Calculated properties

The (310) surface of Al12Si in Im-3 (terminated by Al over 2 Al, Al and 2 Al) was studied in r²SCAN, where its E_vac − EF equals 4.18 eV.
ZrSe2 in P63mc was studied in r2SCAN+rVV10, where its area-normalized exfoliation energy equals 17.7 meV Å⁻², its exfoliation energy equals 73 meV/atom, its monolayer IP equals 5.98 eV and its single-layer electron affinity equals 5.15 eV.
Within r²SCAN, the (101) surface of ErZn2 in Imma (ending in 2 Zn over Er) is found to have a surface energy σ of 1.59 J/m².
An Y antisite on the Rb site in RbYS2 in R-3m was studied in r2SCAN+rVV10 with HSE06 band edges (remark: further charges may be stable), where its zero-phonon line (ZPL) for hole capture at q = +1 equals 2.59 eV, its reorganisation energy λ for hole capture by a centre of charge +1 equals 0.46 eV, its mean energy of the phonons coupled to hole capture by a centre of charge +1 equals 26 meV, its lower limit on the Huang–Rhys factor for hole capture by a center of charge +1 equals 17.6, its classical NMP hole-capture barrier (initial charge state +1) equals 2.46 eV and its PL band maximum ħω_max for radiative capture of a VBM hole in charge state +1 equals 2.13 eV.